rev-vdW-DF2//r2SCAN+rVV10 predicts that the reaction Mo(C6H6)2 → Mo(C6H6)* + C6H6 on a-WO₃ with 4.1 OH/nm² (W native oxide model) (1.46 nm² cell) (remark: not checked against measurements; a structure isn't fully relaxed; may be too low, as electrons probably enter the slab's coarsely sampled conduction band; one patch of a glass that a learned potential made) has a reaction energy from the separated reactants to the separated products of -0.24 eV.
HISS predicts that Cr on Si's site in 4H-SiC in P63mc (on the quasi-cubic site of Si, net spin 2 μB at charge 0 and 3 μB at charge -1) (remark: such values missed their lab check) has a PL band width W(0 K) for electron capture by the 0 state of 0.46 eV and a free-to-bound emission linewidth at 0 K (hole capture in charge state -1) of 0.43 eV.
HSE06 ΔSCF on r2SCAN geometries predicts that a pair made of germanium replacing aluminum and a vacancy on the nitrogen sublattice in wurtzite aluminum nitride in #186 (charge +2, atom: N with 3 Al at 1.91 to 1.93 Å and 1 Ge at 1.92 Å, 1.9 Å from the defect) (remark: such values missed their lab check) has a N 1s core-electron binding energy shift (ΔCEBE) relative to the pristine lattice of 1.33 eV.
rev-vdW-DF2//r2SCAN+rVV10 predicts that the reaction Al(acac)2* + F* + Hacac(g) → Al(acac)3* + HF(g) at a top Al atom (originally bonded to 5 F) on (112̄0) face of alpha-AlF₃ (1.39 nm² cell) (remark: not checked against measurements; a state may be metastable) has an energy of reaction for ligand uptake of 0.52 eV.